First-principles data

Q: What does r2SCAN+U+rVV10 give for Cs1 I3 V1 [P6$_3$/mmc, #194]?
A: The ρ$_{calc}$ is 4.87 g/cc and the energy relative to competing phases is -28 meV atom⁻¹.

Q: What does r2SCAN+rVV10 give for Rb1 Se1 Tl1 [P3m1, #156]?
A: The ρ$_{calc}$ is 5.65 g/cc and the atomization energy per atom is 2.81 eV/atom.

Task: estimate the r2SCAN result for Ba1 Ca1 Fe1 N2 [C2/m, #12].
Answer: ρ$_{calc}$ 4.41 g/cc, energy relative to competing phases 21 meV atom⁻¹ and atomization energy per atom 4.43 eV/atom

Task: estimate the r2SCAN result for B2 Ir2 Y1 [Fddd, #70].
Answer: ρ$_{calc}$ 11.29 g/cc, atomization energy per atom 6.99 eV/atom and DOS at the Fermi level 0.42 per eV per atom

Q: What does r2SCAN give for H3 Pd1 Zr1 [Cmcm, #63]?
A: The ρ$_{calc}$ is 7.36 g/cc, the energy relative to competing phases is 24 meV atom⁻¹, the atomization energy per atom is 3.81 eV/atom and the DOS at the Fermi level is 0.26 per eV per atom.

Q: What does r2SCAN give for Fe1 Ru1 [Pm$\bar{3}$m, #221]?
A: The ρ$_{calc}$ is 10.04 g/cc, the atomization energy per atom is 5.43 eV/atom and the DOS at the Fermi level is 0.715 per eV per atom.

Q: What does r2SCAN+rVV10 give for Li1 O2 Tl1 [I4$_1$/amd, #141]?
A: The ρ$_{calc}$ is 8.59 g/cc, the energy relative to competing phases is 28 meV atom⁻¹ and the atomization energy per atom is 3.71 eV/atom.

Q: What does r2SCAN give for Ca1 Cd3 O4 [Cmmm, #65]?
A: The ρ$_{calc}$ is 6.95 g/cc, the energy relative to competing phases is 2 meV atom⁻¹ and the atomization energy per atom is 3.84 eV/atom.

Q: What does r2SCAN give for Al1 Eu1 Pd2 [Cmcm, #63]?
A: The ρ$_{calc}$ is 8.10 g/cc, the atomization energy per atom is 4.26 eV/atom and the DOS at the Fermi level is 0.59 per eV per atom.

Q: What does r2SCAN give for Be11 Hf2 Ni6 [R$\bar{3}$m, #166]?
A: The ρ$_{calc}$ is 7.11 g/cc, the atomization energy per atom is 4.68 eV/atom and the DOS at the Fermi level is 0.62 per eV per atom.

Task: estimate the r2SCAN+U result for Al1 F5 Mn1 [C2/c, #15].
Answer: ρ$_{calc}$ 3.50 g/cc and energy relative to competing phases 12 meV atom⁻¹
Measurements on Al1 F5 Mn1 (Ama2) find a density of 3.52 g/cm³ (pycnometry).

Task: estimate the r2SCAN+U result for Co1 Cs1 F4 [P4/mbm, #127].
Answer: ρ$_{calc}$ 4.58 g/cc and energy relative to competing phases 6 meV atom⁻¹

Task: estimate the r2SCAN result for Ce1 O4 Th1 [P4/mmm, #123].
Answer: ρ$_{calc}$ 8.60 g/cc and atomization energy per atom 7.49 eV/atom

Q: What does r2SCAN give for Be1 H1 Ir1 La1 [P4/nmm, #129]?
A: The ρ$_{calc}$ is 9.07 g/cc, the atomization energy per atom is 4.87 eV/atom and the DOS at the Fermi level is 0.30 per eV per atom.

Q: What does PBE give for PtBe [P213]?
A: The ρ$_{calc}$ is 14.12 g/cc, the energy relative to competing phases is 107 meV atom⁻¹, the atomization energy per atom is 5.26 eV/atom and the DOS at the Fermi level is 0.31 per eV per atom.

Task: estimate the r2SCAN result for kieserite-type MgSeO$_4$·H$_2$O [C2/c, #15].
Answer: ρ$_{calc}$ 3.18 g/cc, energy relative to competing phases -31 meV atom⁻¹ and atomization energy per atom 3.99 eV/atom

Q: What does r2SCAN give for alpha-GaO(OH) [Pnma]?
A: The ρ$_{calc}$ is 5.20 g/cc, the energy relative to competing phases is -13 meV atom⁻¹ and the atomization energy per atom is 4.44 eV/atom.
When GaO(OH) (Pnma) is measured, the density is 5.23 g/cm³ (orthorhombic, 298 K).

Task: estimate the r2SCAN result for P1 Pa1 Pt1 [P$\bar{6}$m2, #187].
Answer: ρ$_{calc}$ 13.34 g/cc, energy relative to competing phases -29 meV atom⁻¹, atomization energy per atom 6.37 eV/atom and DOS at the Fermi level 0.24 per eV per atom

Task: estimate the r2SCAN result for Bi1 Cu1 Ra1 S3 [Cmcm, #63].
Answer: ρ$_{calc}$ 6.59 g/cc and atomization energy per atom 3.80 eV/atom

Task: estimate the r2SCAN+U result for Ac1 Bi3 Fe4 O12 [Pm, #6].
Answer: ρ$_{calc}$ 8.61 g/cc and energy relative to competing phases 29 meV atom⁻¹

Q: What does r2SCAN+rVV10 give for Se4 Sn2 Th1 [I$\bar{4}$2d, #122]?
A: The ρ$_{calc}$ is 7.14 g/cc, the energy relative to competing phases is 101 meV atom⁻¹ and the atomization energy per atom is 4.49 eV/atom.

Q: What does r2SCAN give for Bi1 O6 Os1 Sr2 [C2/m, #12]?
A: The ρ$_{calc}$ is 7.70 g/cc, the energy relative to competing phases is 25 meV atom⁻¹ and the atomization energy per atom is 5.14 eV/atom.

Task: estimate the r2SCAN+rVV10 result for As1 I1 Sr2 [R$\bar{3}$m, #166].
Answer: ρ$_{calc}$ 4.42 g/cc, energy relative to competing phases -63 meV atom⁻¹ and atomization energy per atom 3.81 eV/atom

Q: What does r2SCAN give for Ag1 Cs2 S4 V1 [Fddd, #70]?
A: The ρ$_{calc}$ is 3.63 g/cc, the energy relative to competing phases is -54 meV atom⁻¹ and the atomization energy per atom is 3.76 eV/atom.